Computed values

Q: What does HSE give for Co on B's site in BN (space group F-43m) (neutral, 2 unpaired electrons) (remark: rough, as its electronic state depends on the k-points; the force constants are rough)?
A: The stretching force constant between Co and N (the 4 nearest N) is 22.2 eV/Å².